First-principles data

At the r2SCAN with HSE06 band edges level, a substitutional Co impurity at the La site in AgLa3SiS7 (space group P6_3) (remark: further charges may be stable) shows a zero-phonon energy for hole capture at a centre of charge -2 of 2.01 eV, a relaxation energy E_rel (hole capture, initial charge -2) of 0.58 eV, a mean phonon energy Eph for capture of a hole by the -2 charge state of 20 meV, a lower-bound Huang-Rhys factor for capture of a hole by the defect with charge -2 of 29.1, a classical NMP hole-capture barrier (initial charge state -2) of 0.89 eV and a peak emission energy Eem for hole capture at charge -2 (if radiative) of 1.44 eV.
At the DD-RSH-CAM level, In on Cd's site in Cu2CdSiSe4 (space group Pmn21) shows a (+/0) defect level above the top of the valence band of 1.80 eV, a donor ionization energy (+/0) of 0.33 eV, an acceptor ionization energy (0/−) of 1.82 eV and a (0/−) defect level below the bottom of the conduction band of 0.31 eV.